First-principles data

InBAlN3 (P2_1, #4) (-3.6% uniaxial strain along [010], other dimensions held) was studied in WC, where its computed direct gap E_g,dir equals 2.761 eV.
HfTiCN (R3m) was studied in PBEsol, where its enthalpy of formation equals -1.48 eV per atom.